HSE run on InB3P2As2 in P3m1, #156 (remark: without LO-TO splitting) finished: maximum zone-center phonon frequency (no LO-TO splitting) = 793 cm^-1
r²SCAN run on PdPt5Ag2 in Immm finished: lowest q = 0 optical phonon frequency ν_opt (minus sign if imaginary) = 76.36 cm^-1